Simulation summary

Compound, Case, Theory, max. Mo-N bond length (adsorbate) [Å], max. C-N bond length (adsorbate) [Å], d(C–H) in the adsorbate [Å]
Mo(N(CH3)2)4 adsorbed on Mo(321) precovered with 5.4 Si per nm², 1.67 nm² cell, rev-vdW-DF2, 1.95, 1.46, 1.14